Computed values

When a single Ir_ad on Si(111) with all top-layer Si atoms singly F-terminated is calculated with GGA-PBEsol (remark: the same calculation in r2SCAN+rVV10 missed its lab check on metal adatoms; it lies within the top layers, so is no ordinary adatom; an idealized termination), the adsorption energy from the free atom (negative if bound) is -7.016 eV. When carbon trapped by the aluminum vacancy in AlNi3 (space group Pm-3m) (relative to the defect-free crystal, C adjacent to 6 Ni, CH4 as C source and H2 as by-product, pure Al as reservoir for the removed Al) is calculated with r²SCAN (remark: not checked against measurements; run without spin, though r2SCAN would give the crystal moments), the solution energy (without zero-point energy) is 4.64 eV and the solution energy (with zero-point energy) is 4.10 eV. We ran rev-vdW-DF2 on Si-terminated CoSi2(111) with B at the transition state for inward diffusion (2.0 B/nm², most stable surface site ↔ most stable subsurface site within the top 2.58 Å) and found that its height of B above the clean surface's top atoms is -1.66 Å, its distance from B to the nearest Si is 1.91 Å, its distance from B to the nearest Co is 2.06 Å and its Bader charge of B is -0.99 e. We ran PBEsol on HSE06 geometries on a complex of a C vacancy defect and a C vacancy defect in 4H-SiC (4H polytype, charge +1, spin 1/2, on the hexagonal site of C and the quasi-cubic site of C, about Cs symmetry, nucleus: Si with 2 C at 2.02 to 2.03 Å and 3 Si at 2.38 to 2.64 Å, 2.62 Å from the atom with the most spin) (remark: the isotropic part lacks core polarization) and found that its isotropic ²⁹Si hyperfine coupling a is 40.8 MHz and its axial ²⁹Si hyperfine coupling b (A∥ = a + 2b) is -7.23 MHz.